Simulation summary

## SrCaRhAgN (Pmmm)
optB86b-vdW results
electronic DOS in a window of about ±0.4 eV centered on the Fermi energy: 0.390 states/eV per atom

## YSc₂O₄ (Cmcm), neutral oxygen vacancy (next to 4 Sc), simulation box of 42 atoms
HSE06 results
electronic DOS in a window of about ±0.4 eV centered on the Fermi energy: 0.150 states/eV per atom